Computed values

Within r²SCAN on r²SCAN+rVV10 geometries, a free-standing (111) film of 5 cation layers cut from cubic P-43m HfO2 (bare, held to its symmetry) (remark: not checked against measurements; keeps its phase only while its symmetry is held) is found to have a surface energy per unit area (mean of both faces) of 1.2 J m-2, a total energy relative to the bulk m-phase (P21/c) of 518.9 meV per cation and a magnitude of the vacuum-level offset between the two faces of 0.05 eV.

a slab model of the monoclinic ZrO2 (100) surface (P21/c, free-standing, 6 cation layers) (substitutional NH on O sites, 1 per side per 28 Å² cell) was studied in one-shot HSE06 on r²SCAN+rVV10 orbitals and geometries (remark: not checked against measurements), where its surface energy per unit area (mean of both faces, relative to the crystal and free NH3 and H2O at 0 K) equals 2.2 J m-2, its ΔE vs. bulk m-phase (P21/c) and free NH3 and H2O at 0 K equals 646.1 meV per cation and its total-energy change per substitution of NH for O on the bare film, with uptake of NH3 and release of H2O (negative when energetically favoured) equals 1.066 eV.

Within LDA on r²SCAN+rVV10 geometries, a substrate-free Hf0.5Zr0.5O2 film with a thickness of 8 cation layers, cut parallel to the (110) plane of the polar Pca21 crystal (polar along c, Hf and Zr ordered in alternate layers, after adsorption of 3 HCl on each face of the 37 Å² cell) (remark: not checked against measurements) is found to have a surface energy per unit area (mean of both faces, relative to the crystal and free HCl at 0 K) of -0.7 J m-2, a relative energy ΔE taking the bulk m-phase (P21/c) and isolated HCl at 0 K as zero of -146.8 meV per cation, a bulk energy of the parent phase with respect to monoclinic P21/c bulk of 43.9 meV per cation and a binding energy per adsorbed HCl relative to the pristine film (negative for favorable binding) of -1.875 eV.

Within RPBE//rev-vdW-DF2, a (102)-oriented orthorhombic Rh2Si surface in Pnma, #62 (outer planes as cut: Si/Si/Si/Rh at depths of 0.0/0.1/0.2/0.4 Å, axes: 5.5 × 3.9 × 7.4 Å) (remark: not checked against measurements) is found to have a surface energy per unit area (at mid-range chemical potentials) of 1.9 J m-2.

the 4-cation-layer rutile (P42/mnm) TiO2(110) slab in vacuum (double-sided adsorption, 2 HF per side per (2×1) cell of 38 Å²) was studied in r²SCAN on r²SCAN+rVV10 geometries (remark: not checked against measurements), where its surface energy per unit area (mean of both faces, relative to the crystal and free HF at 0 K) equals -0.5 J m-2 and its binding energy per adsorbed HF relative to the pristine film (negative for favorable binding) equals -1.281 eV.

Within LDA on r²SCAN+rVV10 geometries, a free-standing (100) film of 8 cation layers cut from rock salt (Fm-3m) GaN (bare) (remark: not checked against measurements) is found to have a surface energy per unit area (mean of both faces) of 1.3 J m-2, an energy relative to bulk wurtzite (P63mc) of 1046.1 meV per cation, an energy of the crystal that it was cut from relative to the bulk wurtzite (P63mc) phase of 872.5 meV per cation and a magnitude of the vacuum-level offset between the two faces of 0.00 eV.

Within r²SCAN+rVV10, an unsupported monoclinic θ-Al2O3(-201) film (C2/m, 6 cation layers) (indices based on a 11.8 × 2.9 × 5.6 Å unit cell, bare surfaces) (remark: not checked against measurements) is found to have a surface energy per unit area (mean of both faces) of 1.6 J m-2, an energy relative to the bulk α (corundum, R-3c) phase of 424.9 meV per cation, an energy of the crystal that it was cut from relative to the bulk α (corundum, R-3c) phase of 76.9 meV per cation and a magnitude of the vacuum-level offset between the two faces of 0.00 eV.

A (010)-oriented surface of orthorhombic TiSi2 (titanium disilicide) in Fddd, #70 (outer planes as cut: Si/Si/Ti/Si at depths of 0.0/0.6/1.4/2.1 Å, axes: 4.8 × 8.3 × 8.5 Å) was studied in r²SCAN+rVV10//rev-vdW-DF2 (remark: not checked against measurements), where its surface energy per unit area (at mid-range chemical potentials) equals 2.2 J m-2.